DFT results

Calculations on Ba2Ag2Se3 (C2/m) with an optimally tuned hybrid with spin-orbit coupling yield a theoretical energy band gap of 2.54 eV.

Calculations on Ba4Ge2Te5Se3 (P1) with DFT-HSE06 yield a theoretical energy band gap of 1.45 eV.